Calculated properties

compound	symmetry	case	functional	remark	energy of substitution [eV]
Ga3InSSe3	#156	substitutional Pb impurity at the In site, under +2% of biaxial strain in the (0001) plane (on the ordered crystal's own axes), 1 in 4	revPBE+D3(BJ)	doubtful: it includes the strain energy of another functional's geometry	1.39